DFT results

At the r²SCAN level, Ba2CaPd3Bi4 in P-4m2 shows a density of states within about 0.4 eV of the Fermi level of 0.454 states/eV per atom.
According to GGA-PBEsol, Ir_Rh in tetragonal CrFeGa2Rh4 in P4/mmm (1 in 16) has a density of states within about 0.4 eV of the Fermi level of 0.908 states/eV per atom, a spin polarisation near the Fermi level of -4.02 %, a net spin moment of the cell of 30.17 μB and a largest spin moment on one atom of 3.232 μB.
At the r²SCAN level, Ge substituting for Ga (site 2 of 5) in ZnIn4Ga5 in P1 (1 in 15) shows a density of states within about 0.4 eV of the Fermi level of 0.375 states/eV per atom.
At the r²SCAN level, K_Sr in orthorhombic Ca2NSrZn in Pmmm (1 in 6) shows a density of states within about 0.4 eV of the Fermi level of 0.646 states/eV per atom.
At the HSE level, Y_Nb in rock-salt columbium carbide (1 in 27) shows a density of states within about 0.4 eV of the Fermi level of 0.287 states/eV per atom.
At the WC level, a neutral Pt vacancy (next to 12 Pt) in Pt7Ge in Fm-3m (32-atom cell) shows a density of states within about 0.4 eV of the Fermi level of 0.973 states/eV per atom.
At the r²SCAN level, WNi7 in P-6m2 shows a density of states within about 0.4 eV of the Fermi level of 1.194 states/eV per atom.
At the r²SCAN level, Y_Al^0 (12-fold site) in tetragonal Al8Mn4Y in I4/mmm (26-atom cell) shows a density of states within about 0.4 eV of the Fermi level of 0.620 states/eV per atom.
At the HSE level, Mg6LaCu2 in P4/mmm (remark: doubtful: the k-mesh, or the interpolation on it, may be too coarse) shows a density of states within about 0.4 eV of the Fermi level of 0.465 states/eV per atom.
According to TM, ZrSi2-type hafnium disilicide has a density of states within about 0.4 eV of the Fermi level of 0.270 states/eV per atom.
According to PBEsol+D3(BJ), Cl_Br in tetragonal Br2Ca3Cu2O4 in I4/mmm (25% Cl) has a density of states within about 0.4 eV of the Fermi level of 0.149 states/eV per atom.
According to GGA-PBEsol, TiPd4Ni3Ge4 in P-42m has a density of states within about 0.4 eV of the Fermi level of 0.728 states/eV per atom, a spin polarisation near the Fermi level of 0.67 %, a shear modulus (Hill average) of 13.46 GPa, a Young's modulus (Hill average) of 39.34 GPa, an elastic constant C11 of 217.1 GPa and an elastic constant C12 of 120.3 GPa.
At the GGA-PBEsol level, P substituting for C (site 1 of 4) in Ge7Si5C4 in P1 (1 in 8) shows a density of states within about 0.4 eV of the Fermi level of 0.187 states/eV per atom.
At the r²SCAN level, Na substituting for W in WGe2 in I4/mmm (1 in 9) shows a density of states within about 0.4 eV of the Fermi level of 0.215 states/eV per atom.
At the HSE03 level, orthorhombic AuSr4Zn3 in Pmm2 shows a density of states within about 0.4 eV of the Fermi level of 0.706 states/eV per atom.
According to SG4, tetragonal AlCu6Ni in P4/mmm has a density of states within about 0.4 eV of the Fermi level of 0.383 states/eV per atom.